Compound	Case	Functional	Remark	Enthalpy at 298 K relative to the separated reactants [kJ/mol]
the reactant complex of the gas-phase protolysis Al(CH3)3 + CH3CH(CH3)OH → Al(CH3CH(CH3)O)(CH3)2 + CH4	singlet	r²SCAN-D4//ωB97X-D3(BJ)	not checked against measurements	-87.5
reactant complex (RC) for the abstraction Al(C<sub>2</sub>H<sub>5</sub>)<sub>3</sub>(g) + CH<sub>3</sub>(g) → Al(CH<sub>3</sub>CH)(C<sub>2</sub>H<sub>5</sub>)<sub>2</sub>(g) + CH<sub>4</sub>(g)	doublet	PBE0-D3(BJ)//ωB97X-D3(BJ)	not checked against measurements	-31.2
intermediate of the gas-phase reaction HCl + Si(NH2)4 → NH3 + SiCl(NH2)3	singlet, whose only reacting bonds are the old Si-N and the new H-N; second reactant: a molecular model of an amino group; surface modeled: silicon nitride	ωB97M-V//ωB97X-D3(BJ)	not checked against measurements	-34.6
product complex for the gas-phase ligand-exchange reaction RhCl₃ + AlH₃ → RhHCl₂ + AlH₂Cl	singlet	PW6B95-D3(BJ)//ωB97X-D3(BJ)	not checked against measurements; a ground state's spin is unsure	-453.6
the product complex of the gas-phase reaction SiCl3(CH2CH2CH3) + Si(NH2)(OSiH3)3 → SiCl2(NH2)(CH2CH2CH3) + SiCl(OSiH3)3	singlet; second reactant: a molecular model of an amino group on oxide; surface modeled: silicon oxynitride	PW6B95-D3(BJ)//ωB97X-D3(BJ)	not checked against measurements	-33.0
product complex for MoOF<sub>4</sub> + Si(NH<sub>2</sub>)<sub>3</sub> → MoOF<sub>3</sub> + SiF(NH<sub>2</sub>)<sub>3</sub> in the gas phase	doublet; second reactant: a molecular model of a K centre, which is a threefold Si with an unpaired electron; surface modeled: silicon nitride	PBE0-D3(BJ)//ωB97X-D3(BJ)	not checked against measurements	-405.2
gas-phase complex formed between WCl<sub>5</sub> and SiH(OSiH<sub>3</sub>)<sub>3</sub> before they react to yield W(Si(OSiH<sub>3</sub>)<sub>3</sub>)Cl<sub>4</sub> and HCl	doublet; second reactant: a molecular model of a hydride; surface modeled: silica	r²SCAN-D4//ωB97X-D3(BJ)	not checked against measurements; strong spin-orbit coupling is left out	-44.4
product complex for the gas-phase ligand-exchange reaction In(CH<sub>3</sub>)<sub>3</sub> + SiH<sub>2</sub>Cl<sub>2</sub> → In(CH<sub>3</sub>)<sub>2</sub>Cl + SiH<sub>2</sub>ClCH<sub>3</sub>	singlet	ωB97M-V//ωB97X-D3(BJ)	not checked against measurements	-111.3
gas-phase MoOF<sub>4</sub> + BH<sub>3</sub> → MoH(BH<sub>2</sub>O)F<sub>4</sub> addition intermediate	singlet, with both the old and the new bonds	PBE0-D3(BJ)//ωB97X-D3(BJ)	not checked against measurements	-32.9
pre-reactive complex for the protonolysis reaction Ga(CH<sub>3</sub>)<sub>3</sub> + CH<sub>3</sub>OH → Ga(CH<sub>3</sub>O)(CH<sub>3</sub>)<sub>2</sub> + CH<sub>4</sub> in the gas phase	singlet	PBE0-D3(BJ)//ωB97X-D3(BJ)	not checked against measurements	-46.7
the reactant complex of the gas-phase oxidative addition PtCl2(CO) + CH4 → PtH(CH3)Cl2(CO)	singlet	PBE0-D3(BJ)//ωB97X-D3(BJ)	not checked against measurements	-50.1
reactant complex of the gas-phase abstraction Ir(EtCp)(chd) + H → Ir(cyclo[CH2CHCHCHCHCH])(EtCp) + H2	doublet; chd: 1,3-cyclohexadiene	PW6B95-D3(BJ)//ωB97X-D3(BJ)	not checked against measurements	-102.8
the reactant complex of the gas-phase reaction Si(CH3)3(OCH3) + cyclo[OSiH2OSiH2] → Si(CH3)3(OSiH2OSiH2OCH3)	singlet; second reactant: a molecular model of a siloxane ring of two Si; surface modeled: silica	PW6B95-D3(BJ)//ωB97X-D3(BJ)	not checked against measurements	-31.0
the product complex of the gas-phase ligand exchange Ir(acac)(CO)2 + AlH(CH3)2 → IrH(CO)2 + Al(acac)(CH3)2	singlet; acac: acetylacetonate	PW6B95-D3(BJ)//ωB97X-D3(BJ)	not checked against measurements	-186.3
the product complex of the gas-phase ligand exchange Rh(cod)Cp + AlH3 → RhH(cod) + AlH2Cp	singlet; cod: 1,5-cyclooctadiene	PBE0-D3(BJ)//ωB97X-D3(BJ)	not checked against measurements	-98.9
product complex of the gas-phase silylation Ir(MeCp)(chd) + SiH4 → Ir(SiH3)(chd) + MeCpH	singlet; MeCpH: 1-methylcyclopentadiene, chd: 1,3-cyclohexadiene	PW6B95-D3(BJ)//ωB97X-D3(BJ)	not checked against measurements	-18.3